At the harmonic transition-state theory on r2SCAN+rVV10//rev-vdW-DF2 level, the reaction Si2H6* → SiH3SiH2* + H* on Ru(0001) precovered with 5.9 Cl per nm² (1.02 nm² cell) (remark: the same calculation in rev-vdW-DF2 missed its lab check on clean surfaces' barriers) shows a base-10 logarithm of the reaction probability per incident gas molecule at 300 °C, if not blocked by the layer of 0.0.